* amorphous 2:2:1 indium-gallium-zinc oxide, O atom (of a hydroxyl; neighbours Zn at 2.00 Å (which has 4 O), In at 2.18 Å (6 O); H at 0.976 Å; 0.98 Å from the defect) at interstitial H (charge +1; as a hydroxyl; nearest metals Zn at 2.4 Å, Zn at 2.4 Å, In at 2.7 Å, In at 3.4 Å and Ga at 3.5 Å), broadened by 1 eV, energy scale aligned to the experimental peak of ZnO: LAK with a full core hole on r2SCAN geometries (remark: such values missed their lab check; a learned potential made the glass) onset of the O K-edge absorption (where the cross-section reaches 0.25 Mb) 533.13 eV, centroid of the O K-edge absorption (over 528 to 548 eV) 538.94 eV, peak energy of the O K-edge absorption (1st of 3 peaks) 535.6 eV, peak energy of the O K-edge absorption (2nd of 3 peaks) 538.2 eV, peak energy of the O K-edge absorption (3rd of 3 peaks) 542.2 eV